First-principles data

a-InGaZnO$_4$ obtained at a quenching rate of 270 K ps⁻¹, Ga atom (bonded to 4 O and 1 H; to 4 O without the defect; 1.80 Å from the defect) at an O vacancy holding one H (charge +1; as H on metal; the missing O was bonded to 1 In and 2 Zn; nearest metals Zn at 1.8 Å, In at 2.2 Å, Zn at 2.3 Å, In at 2.8 Å and Ga at 3.1 Å); LAK on r²SCAN geometries (remark: such values missed their lab check; a learned potential made the glass; includes a lasting rearrangement of the glass); C_Q(⁷¹Ga): -21.6 MHz
amorphous form of Ga$_2$O$_3$, Ga atom (bonded to 4 O at 1.83 to 1.93 Å), defect-free, melt-quenched sample 1; HSE06 on r²SCAN geometries (remark: such values missed their lab check; a learned potential made the glass); C_Q(⁷¹Ga): -12.8 MHz